Magnesium-site manganese in magnesium oxide (space group Fm$\bar{3}$m) (charge +2, spin 3/2, about Oh symmetry, nucleus: Mg with 6 O at 2.06 to 2.13 Å, 3.0 Å from the atom with the most spin, mean of 12 alike) was studied in PBEsol on HSE06 geometries, where its ²⁵Mg quadrupolar coupling constant C$_{Q}$ equals -1.93 MHz and its Voronoi spin population of the atom equals 0.003 electrons.